DFT results

LaYO$_{3}$ [#62] / hybrid DFT (HSE06) / ΔH$_{f}$ -3.51 eV atom⁻¹
CsCe$_{24}$O$_{48}$ [#12] / DFT (r2SCAN) / crystallographic density D$_{x}$ 6.47 g cm⁻³ / ΔE vs. competing phases 27 meV per atom / cohesive energy E$_{c}$ 6.83 eV atom⁻¹ / DOS(E$_{F}$) 0.30 per eV per atom
Ag2ZnBe3Al2Te8 [P1] / hybrid DFT (HSE06) / theoretical smallest direct gap 2.36 eV
Cs$_{2}$Cu$_{2}$SnS$_{4}$ [#70] / DFT (r2SCAN) / volume 29.9 A^3/atom
Cs$_{4}$Li$_{2}$SiAs$_{2}$Te$_{2}$ [#13] / r2SCAN+rVV10 / volume 34.9 A^3/atom
TlCoO$_{2}$(OH)$_{2}$ [#7] / r2SCAN+rVV10 / modulus of elasticity in shear 37 GPa / tensile modulus 98 GPa
Th$_{3}$Bi [#129] / r2SCAN, with faces that PET-OMat relaxed and DFT didn't / formation energy of a 5 nm nanoparticle (slabs relaxed with an MLIP only) -0.086 eV atom⁻¹
vacancy-ordered double perovskite Cs$_{2}$HfI$_{6}$ / r2SCAN+rVV10 / bulk modulus B 14 GPa
CsCu3Co4Ge2O12 [P321] / r2SCAN+U / crystallographic density D$_{x}$ 5.53 g cm⁻³ / ΔE vs. competing phases 4 meV per atom
CeTbSe3 [R3c] / DFT (r2SCAN) (remark: 4f moments left out) / net magnetization 0.00 μ_B/atom
Li$_{4}$CaW$_{3}$O$_{12}$ [#13] / DFT (PBEsol) / net magnetization 0.00 μ_B/atom
Li$_{15}$MnPO$_{7}$ [#1] / DFT (r2SCAN) / volume 10.0 A^3/atom
chalcopyrite BeSiAs$_{2}$, (102) slab / DFT (r2SCAN) / surface formation energy 1.05 J m⁻²
YMg7 [Cmcm], (110) surface / DFT (r2SCAN) / surface formation energy 0.78 J m⁻²
Rb2MgSe2 [Ibam] / the study of doping limits (r2SCAN+rVV10, against HSE06's band edges) / p-type doping limit above the VBM 0.00 eV / n-type doping limit below the conduction band minimum -0.25 eV / max(n-type doping limit below CBM, p-type doping limit above VBM) 0.00 eV
KHf$_{4}$N$_{5}$ [#166] / DFT (r2SCAN) / volume 12.9 A^3/atom